ωB97X predicts that triclinic barium strontium tin sulfide (Ba2Sr2SnS5) (space group P1) (P1 ordering, 44% unlike pairs) (remark: doubtful: it includes the strain energy of another functional's geometry) has an energy relative to the Cm order of -18.79 meV/atom.

SevenNet-l3i5 (machine-learned potential) gives monoclinic strontium lanthanum oxide (SrLaO4) (space group C2/m) (C2/m ordering, 54% unlike pairs) an energy relative to the Cm order of -13.20 meV/atom.

B1WC predicts that W2AlInS8 (space group C2/m) (C2/m order with 100% unlike pairs) (remark: doubtful: it includes the strain energy of another functional's geometry) has an energy relative to the Cm order of -0.175 meV/atom.

HSEsol gives triclinic silver cadmium aluminum selenide (AgCd2AlSe4) (space group P1) (P1 ordering, 58% unlike pairs) (remark: doubtful: it includes the strain energy of another functional's geometry) an energy relative to the Cm order of -10.50 meV/atom.

PET-MAD-S 1.6 (machine-learned potential) gives triclinic MoNbPt2Si6W (space group P1) (P1 ordering, 0% unlike pairs) an energy relative to the Cm order of -15.27 meV/atom.

DFT (PBEsol) gives CaZn3O4 (space group P1) (P1 order with 42% unlike pairs) (remark: doubtful: a label or description may not fit the structure that was computed) an energy relative to the Cm order of 0.000 meV/atom.

r²SCAN+D3(BJ) gives Sn2S3Se (space group C2/m) an energy relative to the Cm order of -2.863 meV/atom.

DFT (r2SCAN) predicts that orthorhombic AsIn2P (space group Pmc2_1) has an energy relative to the Cm order of -2.228 meV/atom.

r²SCAN+D3(BJ) predicts that triclinic S3SeSi2 (space group P1) (P1 ordering) has an energy relative to the Cm order of 0.065 meV/atom.

HSE12s gives MgAgInSe2S (space group P1) (P1 order with 56% unlike pairs) (remark: doubtful: it includes the strain energy of another functional's geometry) an energy relative to the Cm order of -13.69 meV/atom.

PET-OMat-S (machine-learned potential) gives triclinic Bi2Ge2Te5 (space group P1) (P1 ordering, 56% unlike pairs) an energy relative to the Cm order of 0.465 meV/atom.

r²SCANh predicts that monoclinic CdCs2Se3SnTe (space group P2_1) (remark: doubtful: it includes the strain energy of another functional's geometry) has an energy relative to the Cm order of -2.362 meV/atom.

r²SCANh gives triclinic BrClGa2Te2 (space group P-1) (P-1 ordering, 50% unlike pairs) (remark: doubtful: it includes the strain energy of another functional's geometry) an energy relative to the Cm order of 0.162 meV/atom.

LAK predicts that triclinic Al4AsInPSb3 (space group P1) (P1 ordering, 80% unlike pairs) (remark: doubtful: it includes the strain energy of another functional's geometry) has an energy relative to the Cm order of -0.578 meV/atom.

hybrid DFT (HSE06) predicts that triclinic Fe-Co-Pd compound FeCo3Pd (space group P1) (P1 ordering) (remark: doubtful: it includes the strain energy of another functional's geometry) has an energy relative to the Cm order of -2.007 meV/atom.

DFT (PBEsol) predicts that triclinic magnesium cadmium zinc sulfide (Mg2Cd2ZnS5) (space group P1) (P1 ordering, 55% unlike pairs) has an energy relative to the Cm order of -1.267 meV/atom.

HSE12s predicts that Cd2Zn2Hg2S3Se3 (space group P1) (P1 order with 75% unlike pairs) (remark: doubtful: it includes the strain energy of another functional's geometry) has an energy relative to the Cm order of -10.05 meV/atom.

hybrid DFT (HSE06) predicts that monoclinic CoMoNi2Si4W (space group C2) (C2 ordering, 0% unlike pairs) (remark: doubtful: it includes the strain energy of another functional's geometry) has an energy relative to the Cm order of -1.380 meV/atom.

hybrid DFT (HSE06) gives triclinic magnesium copper indium sulfide (MgCu2In2S5) (space group P1) (P1 ordering) (remark: doubtful: it includes the strain energy of another functional's geometry) an energy relative to the Cm order of 21.10 meV/atom.

DFT (r2SCAN) gives triclinic CdInNaS4Zn (space group P1) (P1 ordering, 60% unlike pairs) an energy relative to the Cm order of 12.17 meV/atom.

optB88-vdW gives Cu2CdSnSeTe3 (space group P1) (remark: doubtful: it includes the strain energy of another functional's geometry) an energy relative to the Cm order of 1.499 meV/atom.

r²SCAN+SOC gives triclinic AsSc4Se3Te (space group P1) (P1 ordering) (remark: doubtful: it includes the strain energy of another functional's geometry) an energy relative to the Cm order of -6.341 meV/atom.

HSE06+D3 gives monoclinic Ga4S3Se (space group C2/m) (C2/m ordering, 44% unlike pairs) an energy relative to the Cm order of -1.465 meV/atom.

MACE-MPA-0 (machine-learned potential) gives PtPdSe3S (space group P-1) (P-1 order with 42% unlike pairs) (remark: doubtful: it includes the strain energy of another functional's geometry) an energy relative to the Cm order of 4.948 meV/atom.